DFT results

Formula & System & Method & Remark & Reaction energy (from the separated reactants to the adsorbed products) [eV] \\
\hline
clean (110) surface of tungsten & reaction [C6H6N]* + WF6 → F* + [C6H6N]WF5* at a full inhibitor layer of aniline (bound by aniline → C6H6N* + ½ H2; 2.7 per nm²), 1.48 nm² surface unit cell & rev-vdW-DF2//r2SCAN+rVV10 & not checked against measurements & -0.70 \\